Formula & Symmetry & Theory & Result \\
\hline
Ir2NiYSi2 & Imma & DFT-r2SCAN & plasma energy ħω_p 2.84 eV; Fermi-surface rms average of vF 3.83 ×10⁵ m/s; product of resistivity and mean free path 26.4 ×10⁻¹⁶ Ω m²; minimum plasma frequency 2.61 eV; largest principal value of ωp 3.03 eV; best-axis ρλ 22.1 ×10⁻¹⁶ Ω m² \\
Ga3Ru2La & Cmcm & DFT-r2SCAN & plasma energy ħω_p 3.39 eV; Fermi-surface rms average of vF 3.93 ×10⁵ m/s; product of resistivity and mean free path 18.0 ×10⁻¹⁶ Ω m²; minimum plasma frequency 2.99 eV; largest principal value of ωp 3.92 eV; best-axis ρλ 13.4 ×10⁻¹⁶ Ω m² \\
Au5Rb2Cs5 & C2/m & DFT-r2SCAN & plasma energy ħω_p 1.62 eV; Fermi-surface rms average of vF 2.74 ×10⁵ m/s; product of resistivity and mean free path 54.2 ×10⁻¹⁶ Ω m²; minimum plasma frequency 1.19 eV; largest principal value of ωp 2.09 eV; best-axis ρλ 33.9 ×10⁻¹⁶ Ω m² \\
Ag4Mg4Ca3 & Immm & DFT-r2SCAN & plasma energy ħω_p 4.55 eV; Fermi-surface rms average of vF 6.51 ×10⁵ m/s; product of resistivity and mean free path 16.7 ×10⁻¹⁶ Ω m²; minimum plasma frequency 4.09 eV; largest principal value of ωp 5.00 eV; best-axis ρλ 14.8 ×10⁻¹⁶ Ω m² \\
Ca2LaPd9 & R-3m & DFT-r2SCAN & plasma energy ħω_p 2.85 eV; Fermi-surface rms average of vF 3.12 ×10⁵ m/s; product of resistivity and mean free path 21.2 ×10⁻¹⁶ Ω m²; minimum plasma frequency 2.17 eV; largest principal value of ωp 3.14 eV; best-axis ρλ 18.5 ×10⁻¹⁶ Ω m² \\
AlZrRu2 & P4/mmm & DFT-r2SCAN & plasma energy ħω_p 5.11 eV; Fermi-surface rms average of vF 5.79 ×10⁵ m/s; product of resistivity and mean free path 11.6 ×10⁻¹⁶ Ω m²; minimum plasma frequency 5.03 eV; largest principal value of ωp 5.15 eV; best-axis ρλ 9.99 ×10⁻¹⁶ Ω m² \\
NiEuO3 & Pnma & r2SCAN+U & plasma energy ħω_p 2.16 eV; Fermi-surface rms average of vF 3.34 ×10⁵ m/s; product of resistivity and mean free path 38.1 ×10⁻¹⁶ Ω m²; minimum plasma frequency 1.92 eV; largest principal value of ωp 2.39 eV; best-axis ρλ 32.6 ×10⁻¹⁶ Ω m² \\
WNb4Ta4 & I4/mmm & DFT-r2SCAN & plasma energy ħω_p 6.48 eV; Fermi-surface rms average of vF 5.10 ×10⁵ m/s; product of resistivity and mean free path 6.30 ×10⁻¹⁶ Ω m²; minimum plasma frequency 5.66 eV; largest principal value of ωp 7.87 eV; best-axis ρλ 4.22 ×10⁻¹⁶ Ω m² \\
Pa3Fr4Si4O17 & C2/m & DFT-r2SCAN & plasma energy ħω_p 0.12 eV; Fermi-surface rms average of vF 0.14 ×10⁵ m/s; product of resistivity and mean free path 495 ×10⁻¹⁶ Ω m²; minimum plasma frequency 0.06 eV; largest principal value of ωp 0.19 eV; best-axis ρλ 217 ×10⁻¹⁶ Ω m² \\
RhTi & Cmmm & DFT-r2SCAN & plasma energy ħω_p 4.79 eV; Fermi-surface rms average of vF 3.66 ×10⁵ m/s; product of resistivity and mean free path 8.65 ×10⁻¹⁶ Ω m²; minimum plasma frequency 4.53 eV; largest principal value of ωp 5.05 eV; best-axis ρλ 7.75 ×10⁻¹⁶ Ω m² \\
In4Ni8Ca3 & P63mc & DFT-r2SCAN & plasma energy ħω_p 2.29 eV; Fermi-surface rms average of vF 2.29 ×10⁵ m/s; product of resistivity and mean free path 24.1 ×10⁻¹⁶ Ω m²; minimum plasma frequency 1.77 eV; largest principal value of ωp 3.07 eV; best-axis ρλ 14.5 ×10⁻¹⁶ Ω m² \\
Rh2GeP & P21/c & DFT-r2SCAN & plasma energy ħω_p 2.79 eV; Fermi-surface rms average of vF 5.45 ×10⁵ m/s; product of resistivity and mean free path 36.3 ×10⁻¹⁶ Ω m²; minimum plasma frequency 2.03 eV; largest principal value of ωp 3.62 eV; best-axis ρλ 23.2 ×10⁻¹⁶ Ω m² \\
Al4Ga5Zn & C2/m & DFT-r2SCAN & plasma energy ħω_p 8.28 eV; Fermi-surface rms average of vF 11.4 ×10⁵ m/s; product of resistivity and mean free path 8.59 ×10⁻¹⁶ Ω m²; minimum plasma frequency 7.33 eV; largest principal value of ωp 8.77 eV; best-axis ρλ 7.74 ×10⁻¹⁶ Ω m² \\
Hf2N & R-3m & DFT-r2SCAN & plasma energy ħω_p 3.73 eV; Fermi-surface rms average of vF 4.27 ×10⁵ m/s; product of resistivity and mean free path 17.4 ×10⁻¹⁶ Ω m²; minimum plasma frequency 2.94 eV; largest principal value of ωp 4.07 eV; best-axis ρλ 15.2 ×10⁻¹⁶ Ω m² \\
CdCoLa4 & F-43m & DFT-r2SCAN & plasma energy ħω_p 1.37 eV; Fermi-surface rms average of vF 1.64 ×10⁵ m/s; product of resistivity and mean free path 45.6 ×10⁻¹⁶ Ω m² \\
Au10AgSr & Pmmm & DFT-r2SCAN & plasma energy ħω_p 5.23 eV; Fermi-surface rms average of vF 9.27 ×10⁵ m/s; product of resistivity and mean free path 17.5 ×10⁻¹⁶ Ω m²; minimum plasma frequency 4.66 eV; largest principal value of ωp 5.91 eV; best-axis ρλ 14.3 ×10⁻¹⁶ Ω m² \\
RuVTa2 & Fm-3m & DFT-r2SCAN & plasma energy ħω_p 4.88 eV; Fermi-surface rms average of vF 5.51 ×10⁵ m/s; product of resistivity and mean free path 12.0 ×10⁻¹⁶ Ω m²; degree of spin polarization of the current -65 % \\
Y2SeBr2 & R-3m & r2SCAN+rVV10 & plasma energy ħω_p 3.08 eV; Fermi-surface rms average of vF 5.07 ×10⁵ m/s; product of resistivity and mean free path 30.1 ×10⁻¹⁶ Ω m²; minimum plasma frequency 0.26 eV; largest principal value of ωp 3.76 eV; best-axis ρλ 20.1 ×10⁻¹⁶ Ω m² \\
MnHf2Si2 & P4/mbm & DFT-r2SCAN & plasma energy ħω_p 2.97 eV; Fermi-surface rms average of vF 3.61 ×10⁵ m/s; product of resistivity and mean free path 21.1 ×10⁻¹⁶ Ω m²; minimum plasma frequency 2.53 eV; largest principal value of ωp 3.17 eV; best-axis ρλ 18.8 ×10⁻¹⁶ Ω m² \\
Bi2AgPd8 & C2/m & DFT-r2SCAN & plasma energy ħω_p 3.38 eV; Fermi-surface rms average of vF 4.35 ×10⁵ m/s; product of resistivity and mean free path 20.2 ×10⁻¹⁶ Ω m²; minimum plasma frequency 3.00 eV; largest principal value of ωp 3.66 eV; best-axis ρλ 18.0 ×10⁻¹⁶ Ω m² \\
Ba8Pd5Pt & I-4 & DFT-r2SCAN & plasma energy ħω_p 1.84 eV; Fermi-surface rms average of vF 3.44 ×10⁵ m/s; product of resistivity and mean free path 54.8 ×10⁻¹⁶ Ω m²; minimum plasma frequency 1.84 eV; largest principal value of ωp 1.85 eV; best-axis ρλ 53.9 ×10⁻¹⁶ Ω m² \\
Bi4ZnY2 & P-4m2 & r2SCAN+rVV10 & plasma energy ħω_p 4.88 eV; Fermi-surface rms average of vF 9.99 ×10⁵ m/s; product of resistivity and mean free path 22.2 ×10⁻¹⁶ Ω m²; minimum plasma frequency 2.78 eV; largest principal value of ωp 5.64 eV; best-axis ρλ 17.3 ×10⁻¹⁶ Ω m² \\
BiSn12Pt4 & Im-3 & DFT-r2SCAN & plasma energy ħω_p 4.18 eV; Fermi-surface rms average of vF 5.61 ×10⁵ m/s; product of resistivity and mean free path 17.1 ×10⁻¹⁶ Ω m² \\
GaPd2Tb & Pnma & DFT-r2SCAN & plasma energy ħω_p 3.45 eV; Fermi-surface rms average of vF 4.01 ×10⁵ m/s; product of resistivity and mean free path 17.9 ×10⁻¹⁶ Ω m²; minimum plasma frequency 2.92 eV; largest principal value of ωp 4.20 eV; best-axis ρλ 12.5 ×10⁻¹⁶ Ω m² \\